formula & space group & case & functional & cell volume per atom [Å³/atom] \\
\hline
Mn5Fe2Ni7 & P4/mmm & - & SevenNet-l3i5 (machine-learned potential) & 12.0 \\
NbAgCu$_{4}$ & F$\bar{4}$3m & - & DFT-HSE06 & 13.6 \\
RhPt$_{3}$Cu$_{2}$Al$_{3}$ & Pmm2 & - & MACE-MPA-0 (machine-learned potential) & 16.6 \\
TlSe-type InGaSe$_{2}$ & - & +0.8% uniaxial strain along [110] & DFT-HSE06 & 26.4 \\